one-shot HSE06 on r²SCAN+rVV10 orbitals and geometries gives a slab model of the orthorhombic Pbcn HfO2 (011) surface (free-standing, 7 cation layers) (indexed with a = 4.9 Å, b = 5.7 Å, c = 5.2 Å, no adsorbates) (remark: not checked against measurements) an E_surf (mean of both faces) of 1.70 J m⁻², a total energy relative to the bulk m-phase (P21/c) of 640.2 meV per cation and a parent-crystal ΔE vs. bulk monoclinic (P21/c) of 65.4 meV per cation.
one-shot HSE06 on r²SCAN+rVV10 orbitals and geometries predicts that a t-Hf0.5Zr0.5O2 (110) slab in vacuum (P42/nmc, 6 cation layers) (indexing cell 3.6 × 3.6 × 5.2 Å, alternate-plane Hf/Zr order, substitution per face: 1 × (2 F for one O) per 26 Å²) (remark: not checked against measurements; it may have no barrier to the lower form; only metastable) has an E_surf (mean of both faces, relative to the crystal and free HF and H2O at 0 K) of 0.26 J m⁻², a relative energy ΔE with the bulk m-phase (P21/c) and isolated HF and H2O at 0 K as reference states of 197.6 meV per cation, an E(products) − E(reactants) per O replaced by 2 F when the clean slab reacts with HF and liberates H2O of -2.537 eV and an ionization energy shift with respect to the bare film (referenced to the bulk band edge, average of both faces) of 0.42 eV.
PBEsol on r²SCAN+rVV10 geometries predicts that a free-standing (010) film of 12 cation layers cut from polar orthorhombic (Pca21) ZrO2 (polar axis c, bare) (remark: not checked against measurements) has an E_surf (mean of both faces) of 1.71 J m⁻², a total energy relative to the bulk m-phase (P21/c) of 290.7 meV per cation, a parent-crystal ΔE vs. bulk monoclinic (P21/c) of 52.3 meV per cation and an abs(E_vac(top face) − E_vac(bottom face)) of 0.00 eV.